[PBEsol+D3(BJ)] AlAgSTe (Cc), P1 order with 67% unlike pairs (remark: doubtful: it includes the strain energy of another functional's geometry): energy relative to the I212121 order = -9.103 meV/atom
[SCAN] SnMgCSe (Pmm2) (remark: doubtful: it includes the strain energy of another functional's geometry): energy relative to the I212121 order = -5.883 meV/atom
[HSE06] SnCdAsP (Ama2), C2 order with 58% unlike pairs (remark: doubtful: it includes the strain energy of another functional's geometry): energy relative to the I212121 order = 2.428 meV/atom
[PBEsol] CuAlSSe (P1), P1 order with 58% unlike pairs (remark: doubtful: it relaxed to a cell whose proportions differ from the given one's by over 8%): energy relative to the I212121 order = 0.054 meV/atom
[HSE06] AgGaSO (P1), P1 order with 55% unlike pairs (remark: doubtful: it includes the strain energy of another functional's geometry): energy relative to the I212121 order = 1.653 meV/atom